Computed values

When the (11-20) surface of Ga3Y2LuO9 (P6_3cm) is calculated with r²SCAN, the surface formation energy is 0.93 J/m^2.

When the (11-1) surface of β-HfB2O5 is calculated with r²SCAN, the surface formation energy is 1.15 J/m^2.

When the (211) surface of Ga2Be2O5 (Ima2) is calculated with r²SCAN, the surface formation energy is 1.13 J/m^2.

We ran r²SCAN on the (100) surface of hafnium germanate (HfGeO4) (Cmmm) and found that its surface formation energy is 1.20 J/m^2.